First-principles data

compound; space group; case; theory; remark; result
one adsorbed bismuth atom at a step with a triangular microfacet (B type) on the (111) surface of aluminum; -; -; RPBE; the same calculation in r2SCAN+rVV10 missed its lab check on barriers; "Ea for hopping on the upper terrace 0.169 eV; diffusion barrier for hopping along the lower step edge 0.495 eV; E_hop for descent over the step (from the upper edge) 0.344 eV; step-edge (Ehrlich–Schwoebel) barrier for interlayer hopping, descent saddle minus terrace saddle -0.005 eV"
a bilayer of H-MoSeTe (Te-Mo-Se from the bottom) on H-MoSeTe (Se-Mo-Te from the bottom) in AbA AcA stacking; -; sites lettered from the bottom, anions in capitals; DFT (LDA); not checked against measurements; "relative stacking energy (AbA BaB set to zero) 94.43 meV per unit cell; perpendicular distance between facing atomic planes of neighbouring layers 4.165 Å"
a free-standing (10-10) film of 10 cation layers cut from α (corundum, R-3c) Ga2O3; -; indexed on a 5.0 × 5.0 × 13.4 Å cell, with 7 H2O taken up on each face per 67 Å² cell; r2SCAN+rVV10; not checked against measurements; "surface stress f along the 4.99 Å cell axis (f > 0 for tension) -0.07 N/m; in-plane surface stress normal to the 4.99 Å lattice vector (positive = tensile) -2.70 N/m; absolute in-plane shear surface stress parallel to the 4.99 Å cell edge 0.07 N/m"
hydroxylated wurtzite ZnO(0001), with 5.6 bridging OH per nm²; -; "surface O atom (bonded to 3 Zn, and to In of the adsorbate; level with the adsorbate-free surface's top heavy atom; one of 2 alike) beside the adsorbed product of the step O-H* + O-InMe2* → (O)2InMe* + CH4 (earlier: InMe3 binds at O-H and loses Me as CH4), coverage 0.92 per nm²"; r2SCAN+rVV10; "the slab has an unscreened polarization field; the product may have lower forms"; "shortest O–Zn bond length 2.03 Å; max. O-Zn bond distance 2.20 Å; d(O–In_ads) 2.08 Å"
perovskite CaTiO3 supercell of 8 formula units with 1 Ca replaced by Bi and another 1 by Na; -; cell relaxed to zero stress, most favorable configuration found, in space group Pm; r2SCAN+rVV10; not checked against measurements; computed Eg 2.43 eV
uncovered (111) face of rhodium; -; "band of the C-H stretch of CH3 bonded to two Rh (the lower in wavenumber of 2 such; one mode per cell) at the reacting site before the step Me* + H* → CH4 (earlier: CH4 dissociates at a bond to H), 1.0 nm² supercell"; rev-vdW-DF2; not checked against measurements; IR band intensity per simulation cell (electric field along the surface normal) 1.9 km/mol
Si(111) with an overlayer of SiO2; -; "O vacancy (charge 0; 1.0 Å into the amorphous SiO2 from the interface; nearest its centre are Si at 1.2 Å, Si at 1.4 Å and O at 2.2 Å) in a stack"; PBEsol on HSE06 geometries; "atoms' shifts narrowly missed their lab check; one small model of the interface"; "defect-induced initial-state Si 2p core-level shift for one atom 1.2 Å from the defect center 0.15 eV; defect-induced initial-state Si 2p core-level shift for one atom 1.4 Å from the defect center -0.34 eV; defect-induced initial-state O 1s core-level shift for one atom 2.2 Å from the defect center 0.13 eV; defect-induced initial-state O 1s core-level shift for one atom 2.4 Å from the defect center 0.10 eV; defect-induced initial-state O 1s core-level shift for one atom 2.5 Å from the defect center 0.12 eV; initial-state contribution to the defect-induced Si 2p binding-energy shift ΔEB, averaged over 2 atoms at a distance of 3.1 Å from the defect center 0.19 eV"
F-43m ZnSe host with phosphorus incorporated at 1.56% of the selenium lattice positions (3.4×10²⁰ cm⁻³); -; periodically doped with neutral impurities, r2SCAN cell parameters from before doping, excluding SOC; LAK on r2SCAN geometries; not checked against measurements; "penetration of the Fermi level into the valence band 0.077 eV; height of the conduction-band minimum (CBM) above the Fermi energy 2.340 eV"
solid Ir(thd)3; -; molecular crystal, space group C2/c, 4 formula units per primitive cell, hypothetical packing copied from the Sc analogue, an ordered model of a disordered crystal; r2SCAN-D4//rev-vdW-DF2; the same calculation in rev-vdW-DF2 missed its lab check on differences between like compounds; "electronic sublimation energy (no vibrational corrections) 122.7 kJ mol⁻¹; latent heat of sublimation at 298 K, estimated by subtracting 2RT from the static energy 117.8 kJ mol⁻¹; dispersion component (D4) of the static energy of sublimation 107.0 kJ mol⁻¹"
amorphous In-Ga-Zn oxide (In:Ga:Zn = 2:3:1); -; "In atom (neighbours O at 2.07, 2.09 and 2.12 Å; nearest metal Ga at 3.09 Å; 2.63 Å from the defect) with the most spin in its sphere at an O vacancy holding one H (charge 0; as H on metal; the missing O was bonded to 1 In and 2 Ga; nearest metals Ga at 1.8 Å, Ga at 2.0 Å, In at 2.5 Å, In at 2.6 Å and Ga at 3.5 Å)"; LAK on r2SCAN geometries; "a learned potential made the glass; it may ionize in a larger cell; this form is never the stable one in HSE06"; "Ns↑ − Ns↓ in the atom's PAW sphere 0.176 electrons; np↑ − np↓ within the atomic PAW sphere 0.062 electrons; d contribution to the atomic spin moment inside the PAW sphere -0.001 electrons"
gallium zinc oxide (amorphous, 5 Ga per 1 Zn); -; "Ga atom (with a share of the trapped electrons; neighbours O at 1.86, 1.87 and 1.94 Å; nearest metal Ga at 2.41 Å; 3.94 Å from the defect) at interstitial H (charge -1; as a hydroxyl; nearest metals Ga at 2.4 Å, Ga at 2.5 Å, Ga at 2.6 Å, Ga at 3.1 Å and Ga at 3.2 Å)"; LAK ΔSCF on r2SCAN geometries; "not checked against measurements; a learned potential made the glass; metals trap two of the electrons; includes a lasting rearrangement of the glass; without the cell's charged background, about 0.2 eV higher per unit of positive charge"; Ga 2p core-level binding energy shift relative to the Ga average in the defect-free film -0.41 eV
gaseous Ru(CO)4(py); -; name: tetracarbonyl(pyridine)ruthenium; binary-encounter-Bethe (BEB) theory on G0W0 levels//ωB97X-D3(BJ); not checked against measurements; "total electron ionization (EI) cross-section maximum 31.7 Å²; electron ionization (EI) cross-section peak energy 82 eV"
pristine TiN (100) facet; -; "surface Ti atom (bonded to 5 N, and to Si of the adsorbate; 0.1 Å below the adsorbate-free surface's top heavy atom) beside intact adsorbed SiCl2, coverage 0.86 × 10¹⁴ cm⁻²"; PBEsol ΔSCF on r2SCAN+rVV10 geometries; its lab check passed, but had no case like this; Ti 2p3/2 relative binding energy (substrate line set to zero) -0.16 eV
Pt2Si (diplatinum silicide); I4/mmm; freestanding 2.96 nm (101) film, 27-atomic-layer slab, Pt-terminated on both sides, unrelaxed spacing of 0.82 Å to the subsurface Si layer, T = 300 K, transport along [010], projected onto atomic spheres; DFT-r2SCAN; -; "proportion of the total ballistic conductance G_bal in atomic plane 7 from the top (a plane of platinum) 5.2 %; proportion of the total ballistic conductance G_bal in atomic plane 8 from the top (a plane of silicon) 1.0 %; proportion of the total ballistic conductance G_bal in atomic plane 9 from the top (a plane of platinum) 5.0 %; proportion of the total ballistic conductance G_bal in atomic plane 10 from the top (a plane of platinum) 4.8 %; proportion of the total ballistic conductance G_bal in atomic plane 11 from the top (a plane of silicon) 0.9 %; proportion of the total ballistic conductance G_bal in atomic plane 12 from the top (a plane of platinum) 4.7 %"
amorphous mixed oxide of indium, gallium and zinc in the atomic proportions 1:1:2; -; "Ga atom (bonded to 4 O; 3.97 Å from the defect) at interstitial H (charge -1; as a hydroxyl; nearest metals Zn at 2.5 Å, Ga at 2.5 Å, Zn at 2.6 Å, Ga at 2.7 Å and Zn at 2.8 Å)"; HSE06 on r2SCAN geometries; "such values missed their lab check; a learned potential made the glass; metals trap two of the electrons, and in HSE06 such forms are almost never as stable as charge +1; includes a lasting rearrangement of the glass"; ⁷¹Ga quadrupole coupling constant (C_Q) 13.7 MHz
hexagonal lanthanum oxide; P-3m1; La monovacancy adjacent to a substitutional Ge impurity at the La site, charge -1, spin 1/2, about C1 symmetry, nucleus: O with 4 La at 2.37 to 2.48 Å, 2.78 Å from the atom with the most spin; r2SCAN on HSE06 geometries; "this charge is never the stable one; in a test radical the isotropic part was over 25% off the all-electron value"; "¹⁷O A_iso -12.0 MHz; electron–nuclear dipolar coupling constant T for ¹⁷O (A∥ = A_iso + 2T) -12.2 MHz"